Simulation summary

formula	space group	theory	width of the Fermi-level window between the doping limits [eV]
Cu3Tb7Te12	P1, No. 1	derived from HSE06, and from the study of doping limits (r²SCAN+rVV10, against HSE06's band edges)	0.32
SnAl2MgP4	I-4, No. 82	derived from HSE06, and from the study of doping limits (r²SCAN, against HSE06's band edges)	0.63